Calculated properties

An In atom (neighbours O at 2.07, 2.10, 2.11, 2.14 and 2.23 Å; nearest metal Ga at 2.93 Å; 2.28 Å from the defect) at an O vacancy (charge +1; the missing O was bonded to 3 In; nearest metals In at 2.1 Å, In at 2.2 Å, In at 2.3 Å, Zn at 2.9 Å and Ga at 3.4 Å) in amorphous InGaZnO4 (cooled at 3 K/ps) was studied in LAK on r2SCAN geometries (remark: a learned potential made the glass; this form is never the stable one in HSE06), where its s-orbital spin population in the atom's PAW sphere equals 0.006 electrons, its p-electron spin moment of the atom within its PAW sphere equals 0.008 electrons and its d-orbital spin population in the atom's PAW sphere equals 0.006 electrons.